Calculated properties

VFeCoGa in P4₂22, No. 93; v2-sregTM; theoretical VBM–CBM gap 0.00 eV
B₂SbAs in Cm, No. 8; PBEsol0; theoretical VBM–CBM gap 1.91 eV
Hf₃Zr₃S₂Se₁₀ in Cm, No. 8; DFT (LDA); theoretical VBM–CBM gap 0.31 eV
half-Heusler VCoSb, spins parallel; MGGAC; theoretical VBM–CBM gap 0.00 eV